Crystal & Case & Method & Remark & SAM packing density with the lowest energy per adsorbate (3.64 vs 4.55 vs 5.21) [molecules/nm²] \\
\hline
bare Cu(111) & ordered monolayer of the phosphonic acid C4H11O3P (R-PO(OH)2 → RPO3H* + ½ H2, R = butyl) & r2SCAN+rVV10 on rev-vdW-DF2 geometries & this kind of calculation missed its lab check & 4.55 \\